Relaxed structures from a DFT study of Ni on Ga's site at the As core of the Frank partial of vacancy type in GaAs (F-43m)

They can include metastable forms and reference structures, such as a clean host or a free molecule. Learned potentials proposed many of the starting structures, and made any amorphous part.

The defect in the dipole's cell (As308Ga307Ni, charge -2, net moment 1 μB), relaxed in r2SCAN:
616
Lattice="21.3215 -21.2769 -1.8854 20.0624 21.2769 1.9412 0 0 16.0337" pbc="T T T"
Ga 10.275 -3.528 -0.066
Ga 26.292 -11.039 0.031
As 26.291 -8.58 0.035
Ga 28.539 -7.614 0.01
As 33.069 -7.454 0.034
Ga 7.87 -6.601 0.045
As 28.511 -5.204 0.024
Ga 24.007 -4.542 0.042
As 7.917 -4.15 0.038
Ga 30.555 -3.881 0.037
Ga 3.365 -2.949 0.036
As 24.101 -2.107 0.04
Ga 29.544 -1.697 0.038
Ga 26.364 -1.223 0.023
As 19.111 -18.345 0.094
Ga 21.506 -17.589 0.095
As 21.59 -15.122 0.075
Ga 23.954 -14.348 0.06
Ga 16.95 -14.101 0.078
As 23.974 -11.879 0.052
As 17.003 -11.636 0.07
Ga 19.35 -10.95 0.065
Ga 12.429 -10.394 0.077
As 19.379 -8.499 0.061
As 12.443 -7.943 0.086
Ga 21.701 -7.755 0.053
Ga 14.809 -7.38 0.057
Ga 35.272 -6.264 0.053
As 21.708 -5.309 0.052
As 14.838 -4.951 0.056
Ga 17.181 -4.325 0.064
As 35.28 -3.736 0.052
Ga 37.64 -2.853 0.058
As 17.239 -1.907 0.085
Ga 19.55 -1.173 0.067
Ga 12.589 -0.619 0.067
As 3.517 -0.471 0.053
As 37.712 -0.356 0.052
Ga 14.932 2.108 0.214
As 12.587 1.737 0.857
Ga 9.467 7.572 1.791
As 7.224 -0.611 1.898
As 7.361 6.202 1.949
As 14.087 7.647 1.924
As 9.535 10.033 1.88
Ga 11.683 11.332 1.914
Ga 27.465 -14.283 2.038
As 27.473 -11.779 2.048
Ga 29.688 -10.622 2.02
As 29.761 -8.157 2.035
Ga 25.151 -7.765 2.042
Ga 31.892 -6.785 2.043
As 25.151 -5.313 2.043
As 11.311 -4.465 2.043
Ga 27.41 -4.385 2.028
As 31.888 -4.273 2.042
As 4.515 -3.832 2.036
Ga 6.899 -3.084 2.032
Ga 34.055 -2.935 2.049
As 27.729 -1.953 2.031
As 13.686 -1.706 2.049
Ga 22.991 -1.247 2.048
As 34.066 -0.305 2.043
Ga 4.882 0.279 2.036
Ga 31.876 0.996 2.032
As 22.986 1.18 2.045
Ga 25.293 1.956 2.034
As 4.996 2.802 2.012
As 32.157 3.479 2.023
Ga 7.414 3.613 1.973
Ga 34.543 4.033 2.025
As 25.299 4.362 2.024
As 18.533 4.522 2.044
Ga 27.644 4.931 2.022
Ga 20.818 5.303 2.027
As 34.653 6.519 2.014
As 27.724 7.364 2.007
As 20.843 7.743 1.994
Ga 30.103 7.871 2.009
Ga 23.156 8.484 1.999
Ga 16.327 8.578 1.964
As 30.123 10.326 2
As 23.188 10.926 1.984
As 16.304 11.022 1.952
Ga 25.527 11.617 1.991
Ga 18.608 11.865 1.966
As 25.568 14.059 1.98
As 18.636 14.321 1.957
Ga 20.978 15.107 1.969
As 21.049 17.564 1.962
As 22.69 -18.412 2.105
Ga 17.943 -17.493 2.096
As 25.126 -15.154 2.071
As 18.067 -15.013 2.082
Ga 20.432 -14.282 2.079
As 20.483 -11.817 2.069
As 13.547 -11.334 2.07
Ga 22.821 -11.049 2.058
Ga 15.9 -10.712 2.073
As 22.843 -8.589 2.054
As 15.921 -8.263 2.071
As 8.957 -7.56 2.052
Ga 18.268 -7.621 2.066
Ga 11.303 -6.94 2.057
As 18.292 -5.184 2.067
Ga 20.604 -4.453 2.059
Ga 13.715 -4.099 2.062
As 20.686 -2.016 2.06
Ga 16.06 -1.074 2.073
Ga 38.96 0.45 2.054
As 16.247 1.317 2.089
Ga 18.511 2.091 2.062
Ga 13.969 5.248 2.125
As 11.549 4.742 2.513
As 12.731 1.496 3.38
As 10.847 6.878 3.665
Ga 12.89 8.272 3.906
As 12.889 10.708 3.925
As 15.147 14.247 3.946
As 12.446 -7.932 4.037
Ga 28.514 -7.581 4.032
As 33.074 -7.47 4.045
As 28.498 -5.182 4.04
Ga 24.011 -4.544 4.049
As 7.895 -4.155 4.049
Ga 30.553 -3.878 4.044
Ga 3.358 -2.957 4.026
Ga 29.543 -1.695 4.02
Ga 26.367 -1.228 4.046
As 3.497 -0.478 4.002
Ga 1.17 0.388 4.005
As 30.535 0.502 4.041
Ga 35.362 0.515 4.039
As 26.398 1.153 4.047
Ga 15.022 2.108 4.023
As 8.543 2.602 4.035
As 35.619 3.048 4.034
Ga 3.773 3.637 3.984
As 28.736 4.12 4.045
As 21.911 4.453 4.038
Ga 31.124 4.483 4.039
Ga 24.217 5.195 4.044
Ga 17.42 5.342 4.046
As 31.211 6.941 4.019
Ga 33.576 7.485 4.02
As 24.27 7.624 4.003
As 17.434 7.776 3.988
Ga 26.61 8.282 3.989
Ga 19.729 8.585 3.999
As 26.642 10.714 3.988
As 19.746 11.033 3.977
Ga 29.016 11.263 4.001
Ga 15.126 11.768 3.954
Ga 22.073 11.8 3.985
As 22.121 14.254 3.975
Ga 24.476 14.982 3.983
Ga 17.465 15.128 3.959
As 17.503 17.597 3.951
Ga 19.876 18.398 3.96
As 19.974 20.875 3.952
As 19.111 -18.346 4.105
Ga 21.505 -17.59 4.108
As 21.586 -15.124 4.088
Ga 23.947 -14.35 4.077
Ga 16.948 -14.107 4.083
As 23.965 -11.881 4.066
As 17.003 -11.642 4.074
Ga 19.35 -10.952 4.073
Ga 26.277 -11.037 4.051
Ga 12.436 -10.383 4.057
As 26.281 -8.576 4.051
As 19.381 -8.501 4.068
Ga 21.704 -7.757 4.06
Ga 14.809 -7.364 4.08
Ga 7.86 -6.619 4.056
Ga 35.273 -6.267 4.059
As 21.711 -5.311 4.059
As 14.834 -4.929 4.085
Ga 17.182 -4.322 4.073
As 35.279 -3.737 4.052
Ga 37.639 -2.852 4.065
As 24.103 -2.109 4.053
As 17.238 -1.903 4.058
Ga 19.55 -1.167 4.053
Ga 12.687 -0.794 4.121
As 37.71 -0.355 4.056
Ga 8.181 0.084 4.08
As 19.557 1.264 4.091
Ga 21.854 2.019 4.05
As 15.161 4.502 4.084
Ga 10.265 -3.637 4.16
Ga 11.01 3.094 4.24
As 10.33 -1.221 4.801
Ga 28.613 1.83 4.801
Ga 9.561 7.316 5.789
As 9.598 9.873 5.837
As 7.349 6.141 5.904
As 13.991 7.523 5.94
Ga 11.682 11.305 5.927
As 27.49 -11.807 6.04
Ga 29.717 -10.672 5.961
As 29.773 -8.19 6.008
Ga 31.89 -6.785 6.04
Ga 27.408 -4.375 6.048
As 31.888 -4.269 6.048
As 4.471 -3.851 6.042
As 27.747 -1.946 6.047
Ga 4.663 0.321 6.033
Ga 31.935 0.875 6.042
Ga 25.22 1.915 6.041
As 4.956 2.809 6.003
As 32.154 3.415 6.032
Ga 7.387 3.581 6.01
Ga 34.529 4.022 6.036
As 25.341 4.344 6.03
Ga 27.67 5.065 6.027
Ga 20.801 5.292 6.043
As 34.651 6.51 6.027
As 27.71 7.461 6.013
As 20.855 7.734 6
Ga 30.106 7.89 6.016
Ga 16.244 8.512 5.982
Ga 23.165 8.484 6.005
As 30.132 10.34 6.007
As 23.188 10.924 5.991
As 16.28 10.977 5.964
Ga 25.532 11.593 5.998
Ga 18.588 11.842 5.977
As 25.563 14.042 5.99
As 18.626 14.305 5.966
Ga 20.969 15.097 5.974
As 21.042 17.557 5.966
As 22.697 -18.411 6.119
Ga 17.942 -17.492 6.105
As 25.142 -15.156 6.08
As 18.063 -15.012 6.092
Ga 20.427 -14.282 6.09
Ga 27.503 -14.321 6.053
As 20.48 -11.816 6.079
As 13.538 -11.315 6.075
Ga 22.816 -11.047 6.07
Ga 15.899 -10.728 6.078
As 22.841 -8.586 6.065
As 15.925 -8.285 6.072
Ga 25.148 -7.758 6.054
As 8.972 -7.57 6.059
Ga 18.267 -7.627 6.073
Ga 11.358 -7.088 6.072
As 25.15 -5.307 6.055
As 18.29 -5.192 6.072
As 11.408 -4.664 6.071
Ga 20.602 -4.46 6.064
Ga 13.741 -4.01 6.094
Ga 6.843 -3.167 6.058
Ga 34.07 -2.951 6.057
As 20.659 -2.025 6.064
As 13.848 -1.567 6.13
Ga 22.969 -1.258 6.054
Ga 16.195 -1.035 6.082
As 6.925 -0.641 6.082
As 34.126 -0.335 6.052
Ga 38.961 0.449 6.065
As 22.942 1.169 6.051
As 16.049 1.369 6.13
Ga 18.379 2.107 6.079
As 18.502 4.534 6.07
Ga 13.888 5.071 6.071
As 12.1 3.432 6.375
As 10.376 -1.193 7.332
Ga 28.613 1.832 7.275
As 10.705 6.853 7.849
Ga 12.824 8.193 7.938
As 12.872 10.659 7.937
Ga 26.291 -11.042 8.048
Ga 28.538 -7.614 8.026
As 28.51 -5.204 8.04
As 7.914 -4.17 8.05
Ga 10.28 -3.621 7.977
Ga 26.364 -1.222 8.04
Ga 8.32 0.191 7.972
Ga 1.165 0.39 8.042
As 30.533 0.502 8.04
As 26.398 1.158 8.036
As 35.619 3.045 8.041
Ga 3.784 3.639 8.012
As 28.735 4.126 8.014
As 21.92 4.451 8.041
Ga 31.124 4.484 8.02
Ga 24.223 5.194 8.017
As 31.211 6.941 8.019
Ga 33.573 7.498 8.024
As 24.268 7.623 8.015
As 17.444 7.777 7.984
Ga 26.608 8.278 8.035
Ga 19.736 8.582 7.994
As 26.638 10.708 8.013
As 19.747 11.03 7.983
Ga 29.011 11.255 8.011
Ga 15.106 11.752 7.959
Ga 22.072 11.794 7.992
As 15.14 14.241 7.954
As 22.111 14.247 7.983
Ga 24.463 14.962 7.988
Ga 17.461 15.126 7.966
As 17.503 17.598 7.959
Ga 19.88 18.4 7.968
As 19.989 20.878 7.964
As 19.112 -18.345 8.112
Ga 21.506 -17.588 8.119
As 21.589 -15.122 8.093
Ga 23.951 -14.349 8.085
Ga 16.949 -14.102 8.096
As 23.973 -11.88 8.07
As 17.003 -11.637 8.087
Ga 19.35 -10.951 8.083
Ga 12.431 -10.402 8.092
As 26.29 -8.581 8.05
As 19.38 -8.5 8.078
As 12.448 -7.952 8.1
Ga 21.701 -7.755 8.07
As 33.068 -7.458 8.051
Ga 14.814 -7.389 8.072
Ga 7.869 -6.635 8.061
Ga 35.272 -6.265 8.071
As 21.708 -5.309 8.069
As 14.848 -4.96 8.071
Ga 24.007 -4.541 8.059
Ga 17.19 -4.328 8.079
Ga 30.555 -3.881 8.053
As 35.279 -3.736 8.069
Ga 3.36 -2.958 8.051
Ga 37.639 -2.853 8.076
As 24.101 -2.107 8.056
As 17.245 -1.909 8.099
Ga 29.544 -1.697 8.054
Ga 19.556 -1.173 8.082
Ga 12.693 -0.602 8.103
As 3.496 -0.475 8.069
As 37.709 -0.356 8.072
Ga 35.362 0.513 8.065
As 19.565 1.258 8.052
Ga 21.86 2.017 8.056
As 8.582 2.813 8.054
As 15.104 4.519 8.117
Ga 17.378 5.345 8.081
Ga 14.948 2.114 8.232
Ga 10.728 4.334 8.167
As 12.599 1.728 8.893
Ga 9.473 7.557 9.81
As 14.088 7.651 9.943
As 9.533 10.022 9.897
Ga 11.683 11.327 9.931
Ga 29.687 -10.623 10.034
As 29.76 -8.157 10.049
Ga 27.409 -4.384 10.044
As 27.728 -1.952 10.048
Ga 31.875 0.995 10.049
As 4.977 2.807 10.036
As 32.157 3.478 10.04
Ga 34.544 4.032 10.042
As 25.299 4.362 10.041
Ga 27.644 4.93 10.038
Ga 20.82 5.303 10.044
As 7.362 6.174 9.963
As 34.653 6.518 10.03
As 27.724 7.362 10.023
As 20.843 7.742 10.011
Ga 30.103 7.868 10.026
Ga 23.157 8.483 10.015
Ga 16.331 8.579 9.982
As 30.124 10.322 10.016
As 23.187 10.925 10.001
As 16.305 11.023 9.969
Ga 25.528 11.609 10.007
Ga 18.61 11.864 9.983
As 25.564 14.053 9.997
As 18.636 14.321 9.974
Ga 20.978 15.105 9.986
As 21.046 17.563 9.979
As 22.695 -18.413 10.127
Ga 17.943 -17.493 10.115
As 25.128 -15.159 10.091
As 18.066 -15.013 10.1
Ga 20.431 -14.282 10.099
Ga 27.47 -14.294 10.063
As 20.482 -11.817 10.086
As 27.475 -11.786 10.058
As 13.548 -11.336 10.087
Ga 22.82 -11.049 10.076
Ga 15.9 -10.715 10.09
As 22.842 -8.589 10.071
As 15.923 -8.266 10.089
Ga 25.151 -7.765 10.057
As 8.96 -7.567 10.073
Ga 18.269 -7.622 10.083
Ga 11.31 -6.964 10.074
Ga 31.892 -6.786 10.059
As 25.15 -5.313 10.059
As 18.294 -5.186 10.085
As 11.325 -4.49 10.075
Ga 20.606 -4.454 10.076
As 31.888 -4.274 10.058
Ga 13.73 -4.116 10.076
As 4.508 -3.837 10.054
Ga 6.902 -3.165 10.06
Ga 34.055 -2.936 10.067
As 20.688 -2.017 10.077
As 13.709 -1.722 10.081
Ga 22.992 -1.247 10.065
Ga 16.079 -1.078 10.092
As 7.176 -0.655 10.062
As 34.065 -0.305 10.061
Ga 4.822 0.3 10.051
Ga 38.958 0.451 10.074
As 22.987 1.18 10.062
As 16.253 1.315 10.109
Ga 25.293 1.955 10.051
Ga 18.516 2.091 10.079
Ga 7.394 3.582 10.064
As 18.534 4.522 10.061
Ga 13.984 5.255 10.147
As 11.565 4.731 10.563
As 12.745 1.486 11.406
As 10.846 6.875 11.69
Ga 12.891 8.271 11.927
As 12.889 10.708 11.943
Ga 28.514 -7.581 12.046
Ga 29.543 -1.695 12.037
As 3.52 -0.48 12.041
Ga 1.184 0.387 12.024
Ga 15.032 2.109 12.045
Ga 3.78 3.632 12.039
As 31.211 6.94 12.036
Ga 33.576 7.483 12.037
As 24.27 7.623 12.02
As 17.436 7.777 12.006
Ga 26.61 8.28 12.006
Ga 19.73 8.585 12.017
As 26.642 10.711 12.006
As 19.747 11.034 11.994
Ga 29.017 11.255 12.018
Ga 15.127 11.767 11.971
Ga 22.074 11.799 12.003
As 15.147 14.247 11.963
As 22.121 14.254 11.993
Ga 24.477 14.972 12.005
Ga 17.466 15.128 11.976
As 17.503 17.597 11.968
Ga 19.876 18.398 11.98
As 19.973 20.875 11.977
As 19.113 -18.346 12.122
Ga 21.508 -17.592 12.131
As 21.589 -15.125 12.105
Ga 23.951 -14.352 12.099
Ga 16.948 -14.107 12.101
As 23.966 -11.882 12.082
As 17.003 -11.641 12.093
Ga 19.35 -10.952 12.091
Ga 26.279 -11.039 12.064
Ga 12.437 -10.387 12.075
As 26.282 -8.577 12.064
As 19.381 -8.501 12.086
As 12.448 -7.938 12.059
Ga 21.704 -7.757 12.077
As 33.074 -7.468 12.061
Ga 14.81 -7.366 12.098
Ga 7.861 -6.625 12.078
Ga 35.274 -6.266 12.077
As 21.711 -5.31 12.078
As 28.497 -5.182 12.056
As 14.836 -4.932 12.107
Ga 24.011 -4.544 12.066
Ga 17.183 -4.323 12.09
As 7.898 -4.165 12.089
Ga 30.553 -3.878 12.06
As 35.28 -3.737 12.068
Ga 3.365 -2.96 12.057
Ga 37.639 -2.852 12.083
As 24.103 -2.11 12.071
As 17.243 -1.905 12.081
Ga 19.553 -1.167 12.071
Ga 26.367 -1.228 12.063
Ga 12.69 -0.809 12.139
As 37.71 -0.354 12.075
As 30.534 0.502 12.058
Ga 35.362 0.515 12.056
As 26.397 1.153 12.064
As 19.558 1.264 12.109
Ga 21.855 2.019 12.067
As 8.553 2.588 12.091
As 35.619 3.048 12.051
As 28.735 4.12 12.062
As 15.163 4.503 12.108
As 21.911 4.453 12.056
Ga 31.123 4.483 12.057
Ga 24.217 5.194 12.061
Ga 17.422 5.343 12.064
Ga 10.269 -3.636 12.176
Ga 8.236 0.068 12.229
Ga 11.02 3.071 12.284
As 10.362 -1.246 12.815
Ga 28.612 1.83 12.819
Ga 9.551 7.327 13.818
As 7.352 6.144 13.923
As 9.598 9.881 13.852
Ga 11.683 11.308 13.945
Ga 29.717 -10.666 13.978
As 29.773 -8.185 14.023
As 4.987 2.795 14.032
As 32.154 3.415 14.049
As 25.34 4.344 14.047
Ga 27.67 5.065 14.044
As 34.651 6.511 14.045
As 13.992 7.523 13.96
As 27.709 7.461 14.031
As 20.854 7.734 14.018
Ga 30.106 7.89 14.034
Ga 16.243 8.513 14
Ga 23.165 8.484 14.022
As 30.132 10.34 14.027
As 23.187 10.923 14.009
As 16.281 10.978 13.981
Ga 25.532 11.592 14.016
Ga 18.589 11.843 13.994
As 25.564 14.04 14.012
As 18.627 14.306 13.983
Ga 20.971 15.098 13.994
As 21.047 17.558 13.983
As 22.705 -18.413 14.136
Ga 17.941 -17.492 14.122
As 25.149 -15.161 14.096
As 18.064 -15.011 14.109
Ga 20.428 -14.282 14.106
Ga 27.506 -14.309 14.069
As 20.481 -11.816 14.096
As 27.489 -11.798 14.055
As 13.537 -11.313 14.095
Ga 22.817 -11.046 14.086
Ga 15.898 -10.726 14.096
As 22.841 -8.586 14.082
As 15.922 -8.282 14.092
Ga 25.149 -7.76 14.07
As 8.972 -7.567 14.083
Ga 18.266 -7.625 14.091
Ga 11.356 -7.076 14.089
Ga 31.89 -6.783 14.057
As 25.151 -5.309 14.072
As 18.288 -5.191 14.092
As 11.401 -4.66 14.095
Ga 20.6 -4.459 14.082
Ga 27.409 -4.376 14.065
As 31.888 -4.268 14.064
Ga 13.729 -4 14.109
As 4.481 -3.849 14.064
Ga 6.847 -3.112 14.086
Ga 34.07 -2.951 14.074
As 20.658 -2.025 14.084
As 27.747 -1.947 14.064
Ga 22.968 -1.258 14.072
Ga 16.185 -1.038 14.1
As 34.126 -0.335 14.069
Ga 4.757 0.288 14.066
Ga 38.969 0.449 14.08
Ga 31.935 0.875 14.059
As 22.942 1.169 14.069
Ga 25.22 1.915 14.058
Ga 18.378 2.107 14.097
Ga 7.426 3.579 14.102
Ga 34.529 4.023 14.054
As 18.503 4.534 14.089
Ga 13.883 5.07 14.094
Ga 20.801 5.292 14.061
As 13.841 -1.562 14.158
As 7.018 -0.63 14.24
As 16.051 1.366 14.151
As 12.087 3.454 14.416
Ga 28.612 1.832 15.292
As 10.258 -1.109 15.368
As 10.704 6.86 15.868
Ni 8.387 0.222 16.014
Ga 3.799 3.627 16.03
As 28.735 4.126 16.031
Ga 31.124 4.485 16.037
Ga 24.222 5.194 16.034
As 31.211 6.942 16.037
Ga 33.572 7.499 16.042
As 24.268 7.623 16.032
As 17.443 7.777 16.001
Ga 12.818 8.194 15.955
Ga 19.735 8.583 16.011
As 12.873 10.66 15.954
As 26.638 10.709 16.032
As 19.747 11.03 16
Ga 29.01 11.261 16.029
Ga 15.106 11.754 15.976
Ga 22.071 11.796 16.01
As 15.141 14.242 15.971
As 22.113 14.247 16.001
Ga 24.463 14.969 16.01
Ga 17.462 15.127 15.983
As 17.505 17.598 15.975
Ga 19.884 18.401 15.987
As 20 20.878 15.981
Ga 1.188 0.387 16.057
As 30.533 0.502 16.057
Ga 35.364 0.513 16.081
As 26.398 1.157 16.053
As 19.563 1.258 16.07
Ga 21.858 2.017 16.074
As 8.63 2.745 16.089
As 35.619 3.045 16.058
As 15.103 4.515 16.136
As 21.919 4.451 16.059
Ga 17.373 5.345 16.098
Ga 26.608 8.279 16.052
Ga 10.615 4.338 16.157
